Simulation summary

formula & space group & theory & E(VB) − E(VB−1) [eV] \\
\hline
triclinic Sn2ScRbF8 & #2 & r²SCAN & 1.27 \\
monoclinic InTl3K2Cl6 & #12 & r2SCAN+rVV10 & 1.17 \\
orthorhombic Ba3AsP & #65 & r2SCAN+rVV10 & 0.15 \\
monoclinic C9H19BN4O5 & #9 & r2SCAN+rVV10 & 0.00 \\